Computed values

| Compound | Space group | Case | Functional | Remark | Substitution energy [eV] |
|---|---|---|---|---|---|
| A15 Ti3Ir | Pm-3n, #223 | titanium-site copper, 1 in 24 | SevenNet-0 (machine-learned potential) | - | 0.41 |
| V3C2 | Cmcm, #63 | vanadium-site iron (4-fold site), 1 in 18 | r²SCAN | - | 2.03 |
| K3ZnF6 | P-1, #2 | fluorine-site oxygen (site 1 of 3), 1 in 18 | HSE06 | - | 1.23 |
| SrTiP2O8 | C2/c, #15 | phosphorus-site arsenic, 1 in 8 | r²SCAN | doubtful: the cell isn't fully relaxed | 4.17 |
| ScHfZr2N | P2/m, #10 | zirconium-site tin, 1 in 12 | mBEEF | doubtful: it includes the strain energy of another functional's geometry | 0.98 |
| Hg2Zn4SeTe5 | P3m1, #156 | zinc-site gold (site 1 of 4), 1 in 12 | r2SCAN+SOC | - | 1.38 |
| ZnAlSiN3 | P1 | Pb substituting for Al, 1 in 6 | SOGGA11 | doubtful: it includes the strain energy of another functional's geometry | 7.05 |
| V3Ni4Si4 | Immm, #71 | silicon-site germanium (8-fold site), 1 in 12 | PET-OMat-S (machine-learned potential) | - | 0.68 |
| Co3NiSi2 | Pmn2_1, #31 | cobalt-site iron (site 2 of 3), 1 in 12 | HSE06 | doubtful: it includes the strain energy of another functional's geometry | 0.22 |
| TiTa6W | Pm-3 | Zr substituting for W, 1 in 4 | PBEsol | - | 0.58 |
| Nb3Au2 | I4/mmm, #139 | gold-site yttrium, 1 in 10 | LDA | doubtful: it includes the strain energy of another functional's geometry | 0.62 |
| Ti2Ag | I4/mmm | Si substituting for Ti, 1 in 18 | HSE06 | - | -0.57 |
| GeBiTe3 | P-31m, #162 | tellurium-site selenium, 1 in 18 | HSE06+D3(BJ) | doubtful: it includes the strain energy of another functional's geometry | -0.30 |
| Sc2C | P-3m1, #164 | scandium-site silver, 1 in 18 | PET-MAD-S 1.6 (machine-learned potential) | - | 1.86 |
| ZrSnS2Te2 | P3m1, #156 | tin-site bismuth (next to 6 S), 1 in 8 | MS-PBEl | doubtful: it includes the strain energy of another functional's geometry | 0.57 |
| KBa2BiO5 | Immm, #71 | oxygen-site phosphorus (next to 1 Bi), 1 in 20 | HSE06 | - | 4.53 |